Within DFT (r2SCAN), orthorhombic SnTa₆Ti (Amm2, No. 38) is found to have an E_form of -0.05 eV/atom.
Within r2SCAN+rVV10, tetragonal HgTl₄F₄ (I4/m, No. 87) is found to have an energy separation between the two highest valence bands of 0.91 eV.
6H-perovskite Ru₂SmBa₃O₉ was studied in DFT (r2SCAN), where its hole effective mass in the ab plane equals 12 m_e and its mh* along c equals 14 m_e.
Within r2SCAN shifted to the HSE06 gap, rhombohedral SrAl₂O₇B₂ (R32, No. 155) is found to have a photon energy at which the direct absorption coefficient reaches 1 μm⁻¹ of 6.75 eV, a calculated excess of the optical onset over the energy gap of 0.36 eV, a photon energy at which the direct absorption coefficient reaches 10 μm⁻¹ of 8.38 eV, an absorption coefficient at 589 nm from direct transitions of 0.00 per μm and a photovoltaic efficiency limit of a 0.5 μm film from direct optical transitions of 0.0 %.
Ca2Mg3Zn3Ge3 (P-62m) was studied in DFT (r2SCAN), where its ε1 at 633 nm equals 16 and its imaginary relative permittivity (2nk) at 633 nm equals 13.
Within DFT (r2SCAN), monoclinic Ga₂Au₄Mg₃ (C2/m, No. 12) is found to have a CIELAB lightness L* of 87, an a* value of 1, a b* of 0.00 and a CIE 1976 a,b chroma of 1.
Within DFT (r2SCAN), monoclinic Rh₇Cr₃ (C2/m, No. 12) is found to have an elastic stiffness C11 of 413 GPa, an elastic stiffness C12 of 158 GPa, an elastic stiffness C13 of 94.9 GPa, an elastic stiffness C22 of 352 GPa, an elastic stiffness C23 of 160 GPa and an elastic stiffness C33 of 423 GPa.
rhombohedral ZrSc₃Li₃S₈ (R3̄m, No. 166) was studied in r2SCAN shifted to the HSE06 gap, where its calculated excess of the optical onset over the energy gap equals 0.30 eV, its photon energy at which the direct absorption coefficient reaches 10 μm⁻¹ equals 3.24 eV, its absorption coefficient at 589 nm from direct transitions equals 0.00 per μm and its photovoltaic efficiency limit of a 0.5 μm film from direct optical transitions equals 11.6 %.
Within DFT (r2SCAN), tetragonal Cu₂Pd₆Si (P4₂/mnm, No. 136) is found to have a reflectance at a wavelength of 450 nm of 55 %, a reflectance at a wavelength of 550 nm of 61 %, a reflectance at a wavelength of 633 nm of 63 % and a reflectance at a wavelength of 650 nm of 63 %.
orthorhombic Al₅Pd₆ (Immm, No. 71) was studied in DFT (r2SCAN) (remark: metallic, and in good metals electrons carry most of the heat), where its ratio of bulk to shear moduli (K/G) equals 3.60, its longitudinal elastic wave velocity (vl) equals 5.14 km s⁻¹, its transverse wave speed cT equals 2.31 km s⁻¹, its average acoustic velocity equals 2.61 km s⁻¹, its Debye temperature TD equals 316 K and its amorphous limit of the lattice thermal conductivity equals 0.90 W m⁻¹ K⁻¹.
Cu3MnV4O14 (P1) was studied in r2SCAN+U, where its hole mass 10° off [11̄0] equals 13 m_e and its mh* (11° from c*) equals 33 m_e.
Within r2SCAN+rVV10, monoclinic AuMgLaTe₃ (P2₁/m, No. 11) is found to have an average Bader volume per La atom of 23.1 Å^3, an average Bader volume per Mg atom of 6.8 Å^3, an average Bader volume per Au atom of 22.5 Å^3 and an average Bader volume per Te atom of 39.6 Å^3.
Within hybrid DFT (HSE06), tetragonal Ag₂BaBr₄ (I4̄2d, No. 122) is found to have a calculated band gap of 3.46 eV.
Within r2SCAN+rVV10 shifted to the HSE06 gap, Tl2SrCaBr6 (R3) is found to have a refractive index n (λ → ∞) of 1.88, a clamped-ion dielectric permittivity ε(∞) of 3.52, a 589 nm refractive index of 1.93, an optical anisotropy Δn in the long-wavelength limit of 0.036, an optical anisotropy Δn (589 nm) of 0.040 and an Abbe value of 24.
hexagonal Ca₅P₃O₁₂F (P6₃/m, No. 176) was studied in hybrid DFT (HSE06), where its calculated band gap equals 7.48 eV.
Within DFT (r2SCAN), tetragonal ZnPd₂Y₇ (P4/mbm, No. 127) is found to have a worst-axis ρ0λ of 35.3 ×10⁻¹⁶ Ω m² and a spin polarization P of the electric current of -21 %.
monoclinic Cd₂CaTeO₆ (P2₁/c, No. 14) was studied in DFT (r2SCAN), where its EFG tensor eigenvalue Vzz for Te equals -3.49 ×10²¹ V/m² and its EFG asymmetry parameter η at the Te site equals 0.60.
Within r2SCAN shifted to the HSE06 gap, tetragonal TaGaO₄ (I4₁md, No. 109) is found to have a n(E ⊥ c) at 589 nm of 2.11 and a refractive index nc at 589 nm of 2.21.
Within r2SCAN shifted to the HSE06 gap, monoclinic AlBiO₃ (C2/c, No. 15) is found to have a b-axis refractive index at 589 nm of 2.39, a refractive index nc at 589 nm of 2.42 and a refractive index at 589 nm normal to the bc plane of 2.43.
Within DFT (r2SCAN), MgAu7 (I4/mmm) is found to have a nearest-neighbour spacing d(Au–Au) of 2.89 Å and a Mg–Au nearest-neighbor distance of 2.89 Å.
cubic Mn₄NbMg (F4̄3m, No. 216) was studied in DFT (r2SCAN), where its E_form equals 0.09 eV/atom.
Ti2V2Mo (C2/m) was studied in DFT (r2SCAN), where its rigidity modulus equals 42.2 GPa, its elastic modulus equals 114 GPa, its Poisson ratio equals 0.35, its density equals 6.39 g/cm^3, its bulk modulus equals 128 GPa and its universal anisotropy equals 1.8.
monoclinic TcOCl₄ (P2₁/c, No. 14) was studied in r2SCAN+rVV10, where its distance to the convex hull equals 0.0 meV per atom, its atomisation energy per atom equals 3.46 eV/atom and its density equals 3.03 g/cm^3.
cubic CuAg₃Se₂ (I4₁32, No. 214) was studied in DFT (r2SCAN), where its Cu–Se nearest-neighbor distance equals 2.32 Å and its Ag–Se nearest-neighbor distance equals 2.76 Å.